Computed values

| Crystal | Space group | Case | Functional | Remark | Energy difference ΔE with respect to the zincblende phase [meV atom⁻¹] |
|---|---|---|---|---|---|
| BP | Fm-3m | - | r2SCAN | doubtful: it includes the strain energy of another functional's geometry | 1201 |
| GaP | I-4m2 | - | PET-MAD-S 1.6 (machine-learned potential) | - | 586.1 |
| 4H-SiC | - | started as P63mc (form 1) | PET-OMAD-S (machine-learned potential) | - | 2.40 |